Simulation summary

1. tetragonal AgFeRh4Al2 intermetallic (space group P4/mmm): PBEsol average DOS within approximately ±0.2 eV of the Fermi level 0.497 states/eV per atom, DOS spin polarization near E_F -1.54 %, Voigt–Reuss–Hill shear modulus 77.88 GPa, Young's modulus E in the Hill approximation 207.7 GPa, elastic stiffness constant C11 329.4 GPa, elastic stiffness constant C12 115.7 GPa
2. rhombohedral gold gallium antimonide (AuGa4Sb) (space group R-3m): PBEsol average DOS within approximately ±0.2 eV of the Fermi level 0.399 states/eV per atom, elastic stiffness constant C11 63.91 GPa, elastic stiffness constant C12 41.39 GPa, elastic stiffness constant C13 59.45 GPa, elastic stiffness constant C33 95.08 GPa, elastic stiffness constant C44 -4.77 GPa
3. cubic MnAl (manganese aluminum) (space group Pm-3m): PBEsol+SOC average DOS within approximately ±0.2 eV of the Fermi level 1.054 states/eV per atom, maximum spin magnetic moment on a single atom 1.849 Bohr magnetons, largest orbital moment magnitude on any atom 0.037 Bohr magnetons [observed: MnAl (τ, P4/mmm): ordered moment = 1.94 μB (for Mn)]
4. B2 Mo0.5W0.5: PBEsol+SOC average DOS within approximately ±0.2 eV of the Fermi level 0.512 states/eV per atom
5. rhombohedral lead tin mercury telluride (Pb2SnHg2Te5) (space group R3m): AM05 average DOS within approximately ±0.2 eV of the Fermi level 0.208 states/eV per atom
6. cubic ScNi4Zn intermetallic (space group F-43m): OFR2 average DOS within approximately ±0.2 eV of the Fermi level 0.606 states/eV per atom
7. orthorhombic CaCd intermetallic (space group Pnma): HSE06 average DOS within approximately ±0.2 eV of the Fermi level 0.619 states/eV per atom
8. cubic Y3GeN (space group Pm-3m): PBEsol average DOS within approximately ±0.2 eV of the Fermi level 0.554 states/eV per atom